First-principles data

HSE06 on r²SCAN geometries gives a Zn atom (bonded to 4 O; 3.88 Å from the defect) (the higher in coupling of 2 such) at an O vacancy holding one H (charge -1; as H on metal; the missing O was bonded to 1 In and 3 Ga; nearest metals Ga at 2.0 Å, Ga at 2.2 Å, Ga at 2.5 Å, In at 2.5 Å and In at 2.9 Å) in a-InGaZnO4 (remark: such values missed their lab check; a learned potential made the glass; metals trap two of the electrons, and in HSE06 such forms are almost never as stable as charge +1) a C_Q(⁶⁷Zn) of 48.9 MHz. LAK on r²SCAN geometries predicts that a Zn atom (bonded to 4 O; to 5 O without the defect; 2.37 Å from the defect) at an O vacancy holding one H (charge -1; as H on metal; the missing O was bonded to 1 In, 1 Ga and 2 Zn; nearest metals Zn at 1.6 Å, In at 1.6 Å, Zn at 2.1 Å, Zn at 2.4 Å and Ga at 2.9 Å) in amorphous 1:1:4 indium-gallium-zinc oxide (remark: such values missed their lab check; a learned potential made the glass; it may ionize in a larger cell; metals trap two of the electrons, and in HSE06 such forms are almost never as stable as charge +1) has a C_Q(⁶⁷Zn) of 20.7 MHz. HSE06 on r²SCAN geometries predicts that a Zn atom (bonded to 3 O at 1.88 to 1.98 Å) in amorphous In-Ga-Zn oxide (In:Ga:Zn = 2:2:1) (defect-free, quenched sample 3) (remark: such values missed their lab check; a learned potential made the glass) has a C_Q(⁶⁷Zn) of 47.1 MHz. DFT (r2SCAN) gives a Zn atom (bonded to 3 O; to 4 O without the defect; 3.93 Å from the defect) at interstitial H (charge -1; as a hydroxyl; nearest metals Zn at 2.4 Å, In at 2.4 Å, In at 2.8 Å, Zn at 3.0 Å and In at 3.0 Å) in amorphous In-Zn oxide (In:Zn = 1:2) (remark: such values missed their lab check; a learned potential made the glass; it may ionize in a larger cell; metals trap two of the electrons, and in HSE06 such forms are almost never as stable as charge +1) a C_Q(⁶⁷Zn) of 11.0 MHz and a quadrupolar asymmetry of 0.68. LAK on r²SCAN geometries predicts that a Zn atom (neighbours O at 2.01, 2.03 and 2.07 Å; H at 1.65 Å; nearest metal Zn at 2.63 Å; 1.65 Å from the defect) at an O vacancy holding one H (charge -1; as H on metal; the missing O was bonded to 1 In and 2 Zn; nearest metals Zn at 1.9 Å, Zn at 2.3 Å, Zn at 2.9 Å, In at 2.9 Å and Zn at 3.3 Å) in amorphous In-Ga-Zn oxide (In:Ga:Zn = 1:1:2) (remark: such values missed their lab check; a learned potential made the glass; it may ionize in a larger cell; metals trap two of the electrons, and in HSE06 such forms are almost never as stable as charge +1; includes a lasting rearrangement of the glass) has a C_Q(⁶⁷Zn) of 37.9 MHz and a quadrupolar asymmetry of 0.46. HSE06 on r²SCAN geometries gives a Zn atom (bonded to 5 O; 3.94 Å from the defect) at an O vacancy holding two H (charge +2; as one H on metal and a hydroxyl; the missing O was bonded to 2 In, 1 Ga and 1 Zn; nearest metals Ga at 1.7 Å, In at 2.2 Å, Zn at 2.6 Å, In at 2.7 Å and Ga at 3.7 Å) in amorphous 1:3:2 indium-gallium-zinc oxide (remark: such values missed their lab check; a learned potential made the glass) a C_Q(⁶⁷Zn) of 10.7 MHz. DFT (r2SCAN) gives a Zn atom (bonded to 3 O; to 4 O without the defect; 1.92 Å from the defect) at an O vacancy (charge 0; the missing O was bonded to 4 Zn; nearest metals Zn at 1.6 Å, Zn at 1.7 Å, Zn at 1.7 Å, Zn at 1.9 Å and Zn at 3.7 Å) in amorphous Ga-Zn oxide (Ga:Zn = 1:5) (remark: such values missed their lab check; a learned potential made the glass) a C_Q(⁶⁷Zn) of 20.6 MHz and a quadrupolar asymmetry of 0.35. DFT (r2SCAN) gives a Zn atom (neighbours O at 1.92, 1.92, 2.08 and 2.09 Å; nearest metal In at 3.21 Å; 2.5 Å from the defect) at interstitial H (charge +1; as a hydroxyl; nearest metals Zn at 2.5 Å, Zn at 2.5 Å, Zn at 2.5 Å, Ga at 3.2 Å and Ga at 3.2 Å) in amorphous 1:2:1 indium-gallium-zinc oxide (remark: such values missed their lab check; a learned potential made the glass) a C_Q(⁶⁷Zn) of -28.2 MHz and a quadrupolar asymmetry of 0.25. LAK on r²SCAN geometries predicts that a Zn atom (neighbours O at 1.97, 1.97, 2.00 and 2.04 Å; nearest metal Zn at 2.87 Å; 3.69 Å from the defect) at an O vacancy (charge +2; the missing O was bonded to 3 In and 1 Zn; nearest metals In at 2.0 Å, In at 2.2 Å, In at 2.6 Å, Zn at 2.8 Å and Zn at 2.9 Å) in amorphous In-Zn oxide (In:Zn = 1:3) (remark: such values missed their lab check; a learned potential made the glass; includes a lasting rearrangement of the glass) has a C_Q(⁶⁷Zn) of 22.6 MHz and a quadrupolar asymmetry of 0.82. DFT (r2SCAN) gives a Zn atom (bonded to 4 O; 3.03 Å from the defect) at an O vacancy (charge +2; the missing O was bonded to 2 Ga and 1 Zn; nearest metals Ga at 1.8 Å, Zn at 2.0 Å, Ga at 2.7 Å, Zn at 3.0 Å and Zn at 3.5 Å) in amorphous 1:3:6 indium-gallium-zinc oxide (remark: such values missed their lab check; a learned potential made the glass; includes a lasting rearrangement of the glass; the sign means little, as η is near 1) a C_Q(⁶⁷Zn) of -19.8 MHz and a quadrupolar asymmetry of 0.92. LAK on r²SCAN geometries predicts that a Zn atom (bonded to 5 O; 3.85 Å from the defect) at an O vacancy (charge +2; the missing O was bonded to 2 In and 1 Ga; nearest metals In at 2.2 Å, Ga at 2.5 Å, Zn at 3.2 Å, Zn at 3.3 Å and In at 3.3 Å) in amorphous 5:1:6 indium-gallium-zinc oxide (remark: such values missed their lab check; a learned potential made the glass; includes a lasting rearrangement of the glass) has a C_Q(⁶⁷Zn) of 16.9 MHz. HSE06 on r²SCAN geometries predicts that a Zn atom (bonded to 4 O; 3.19 Å from the defect) at an O vacancy holding one H (charge +1; as H on metal; the missing O was bonded to 1 In and 3 Zn; nearest metals Zn at 1.9 Å, Zn at 2.0 Å, In at 2.4 Å, Zn at 2.8 Å and Zn at 3.1 Å) in amorphous In-Zn oxide (In:Zn = 1:5) (remark: such values missed their lab check; a learned potential made the glass) has a C_Q(⁶⁷Zn) of 16.4 MHz. LAK on r²SCAN geometries predicts that a Zn atom (bonded to 4 O; to 3 O without the defect; 2.93 Å from the defect) at an O vacancy (charge +2; the missing O was bonded to 2 In, 1 Ga and 1 Zn; nearest metals In at 2.2 Å, Ga at 2.3 Å, In at 2.3 Å, Zn at 2.9 Å and Zn at 3.4 Å) in amorphous 2:1:3 indium-gallium-zinc oxide (remark: such values missed their lab check; a learned potential made the glass; includes a lasting rearrangement of the glass) has a C_Q(⁶⁷Zn) of -28.3 MHz.